{"formula": "CsScCdCl6(11-20) slab", "sg": "P312, trigonal", "case": "slab thickness = 6.7 Å", "xc": "DFT-PBEsol", "electron affinity [eV]": 3.84}
{"formula": "BiInSb2Se6", "sg": "Cm, monoclinic", "xc": "SCAN+rVV10", "mean electron effective mass [m_e]": 0.23}